Benchmark for Pd5GaAs (P4/mmm)

Lattice constant a. Calculations give 3.932 Å with DFT-PBEsol. Measurements give 3.949 Å (tetragonal).

Lattice constant c. Calculations give 6.837 Å with DFT-PBEsol. In the lab it is 6.876 Å (tetragonal).